Formula & Space group & Case & Functional & Result \\
\hline
Ag6SiO4(SeO4) & #141 & mobile holes (h⁺) & HSE06+SOC & Seebeck coefficient at 300 K (doping 1e+18 per cm³) 519 μV/K; Seebeck coefficient at 300 K (doping 1e+19 per cm³) 323 μV/K; Seebeck coefficient at 300 K (doping 1e+20 per cm³) 143 μV/K; Seebeck coefficient at 300 K (doping 1e+21 per cm³) 25 μV/K \\
LiAsF6·H2O & #74 & - & r²SCAN & rms displacement at 298 K (Li, a) 0.137 Å; rms displacement at 298 K (Li, b) 0.142 Å; rms displacement at 298 K (Li, c) 0.156 Å; rms displacement at 298 K (H, a) 0.216 Å; rms displacement at 298 K (H, b) 0.194 Å; rms displacement at 298 K (H, c) 0.213 Å \\
RbNaLi6Si2O8 & #12 & CB electrons & HSE06+SOC & Seebeck coefficient at 600 K (doping 1e+18 per cm³) -501 μV/K; Seebeck coefficient at 600 K (doping 1e+19 per cm³) -306 μV/K; Seebeck coefficient at 600 K (doping 1e+20 per cm³) -130 μV/K \\
Al2TeS4 & #87 & - & r²SCAN & static permittivity 15.6 \\